Simulation summary

revPBE run on ordered InAs₀.₅P₀.₅ in P4̄m2, V_In⁰ center, 32-atom supercell, elemental reference states (remark: doubtful: it includes the strain energy of another functional's geometry) finished: defect formation energy = 2.94 eV
PBE+D3 run on InP, (110) film, about 8 Å thick, with As for the outermost P finished: E_vac − E_CBM = 3.76 eV
LDA run on Cd₂SnO₄ (0 1 0) surface in Pbam, d_slab = 5.0 Å finished: E_vac − E_CBM = 5.03 eV
PBE+D3(BJ) run on orthorhombic tridymite (SiO2) in C2221, (110) surface, 13.2 Å film (remark: doubtful: it includes the strain energy of another functional's geometry) finished: surface energy = 1.85 J m-2 [experiment: SiO2 (phase not stated): mean surface energy 0.307 J/m² (silica)]